Simulation summary

* diamond-structure Si (Fd-3m) in which B replaces 1.85% of the atoms (N_B = 9.2×10²⁰ cm⁻³), non-SOC calculation, ordered array of neutral impurities, host at its undoped r2SCAN lattice constants: r²SCAN (remark: the same calculation in HSE06 missed its lab check) optical effective mass of the holes 0.373 m_e, unscreened plasma energy 1.84 eV
* 2H-MoSe2 (P63/mmc) with P on 1.56% of the Se sites (5.0×10²⁰ cm⁻³), bulk layered crystal, periodic array of neutral dopants, at the undoped r2SCAN+rVV10 lattice, no spin-orbit coupling: LAK on r2SCAN+rVV10 geometries (remark: the same calculation in HSE06 missed its lab check; the mass is rough, as the band is strongly mixed; the sampled k-points may miss some valleys) optical effective mass of the holes 1.15 m_e, unscreened plasma energy 0.776 eV
* 4H polytype of SiC (P6₃mc) in which aluminum occupies 1.56% of the silicon sites (7.6×10²⁰ dopants per cm³), neutral dopant in a periodic supercell, hexagonal site with 4 C neighbors, undoped r2SCAN lattice parameters, 3m site symmetry, without SOC: r²SCAN (remark: the same calculation in HSE06 missed its lab check; another form is close in energy, and other methods may prefer it) optical effective mass of the holes 1.17 m_e, unscreened plasma energy 0.942 eV